Computed values

[r2SCAN] disodium acetylide (space group Pnma): formation energy = 0.15 eV per atom; vs expt.: Na2C2 (I41/acd): formation enthalpy 0.0446 eV/atom
[PBE] BaRh2B2C (space group I4/mmm): formation energy = -0.20 eV per atom
[r2SCAN+rVV10] CsSn2I5 (space group P4/mmm): formation energy = -0.77 eV per atom
[PBE] TiIr7B (space group P4/nmm): formation energy = -0.26 eV per atom
[r2SCAN] TiNbCr4 (space group F-43m): formation energy = 0.09 eV per atom
[PBE] Eu2Zn2Sb2O (space group P-4m2): formation energy = -1.06 eV per atom
[r2SCAN+U] Sr2CoTcO5 (space group Pnma): formation energy = -2.32 eV per atom
[r2SCAN+rVV10] Ir2S2BrCl (space group Pmm2): formation energy = -0.52 eV per atom
[r2SCAN] MnFe2Ir3 (space group P-3m1): formation energy = -0.25 eV per atom
[r2SCAN] Tl2HgGeTe4 (space group I-42m): formation energy = -0.25 eV per atom
[r2SCAN] Sr2TiSnO6 (space group P2_1/c): formation energy = -2.96 eV per atom
[r2SCAN+rVV10] BeInAsTe (space group Pmn2_1): formation energy = -0.40 eV per atom
[r2SCAN] UW3N6 (space group P6_3/mcm): formation energy = -0.98 eV per atom
[r2SCAN] Li10Ni2Pt3Sb5 (space group C2): formation energy = -0.64 eV per atom
[r2SCAN] BaCu2O4 (space group Cmmm): formation energy = -1.40 eV per atom
[PBE] zinc tungsten oxide (space group P6_3mc): formation energy = -1.96 eV per atom; vs expt.: ZnWO4 (P2/c): formation enthalpy -293 kcal/mol, or -2.12 eV/atom (298 K)
[r2SCAN+rVV10] Cd4I7Cl (space group P3m1): formation energy = -0.79 eV per atom
[PBE] Li3MnO4 (space group Pmn21): formation energy = -1.93 eV per atom
[r2SCAN] Zr3Si2 (space group P4/mbm): formation energy = -0.93 eV per atom; vs expt.: formation enthalpy -0.798 eV/atom (298 K)
[r2SCAN+rVV10] Tl3PbF5 (space group P4/nmm): formation energy = -2.11 eV per atom
[r2SCAN+rVV10] MnBr2 (space group P-31m): formation energy = -1.18 eV per atom; vs expt.: MnBr2 (P-3m1): formation enthalpy -92 kcal/mol (298 K, from Mn(s) and liquid Br2, evaluated from literature data)
[r2SCAN+rVV10] RbZnSb2 (space group P4/nmm): formation energy = -0.32 eV per atom
[r2SCAN] CsNaTiO3 (space group Cmcm): formation energy = -2.64 eV per atom
[HSEsol] NaSrP (space group P-62m): formation energy = -0.91 eV per atom